{"formula": "clean Ru(0001)", "case": "(cyclopentadienyl)tris(dimethylamido)hafnium adsorbed on a full inhibitor layer of 1-hexyne (bound by BuCCH → C6H9* + ½ H2; 6.3 per nm²), less one molecule per cell,, 1.57 nm² cell", "xc": "optB88-vdW//r2SCAN+rVV10", "remark": "not checked against measurements", "molecular adsorption energy (negative if bound) [eV]": -0.78}
{"formula": "β-Si3N4(0001) with 6.0 OH and 6.0 NH per nm², carrying the product of O-H* + MoO2(acac)2 → O-MoO2(acac)* + Hacac", "case": "H2 adsorbed, 1.50 nm² cell", "xc": "r2SCAN+rVV10", "remark": "not checked against measurements; the slab has a lower form", "molecular adsorption energy (negative if bound) [eV]": -0.05}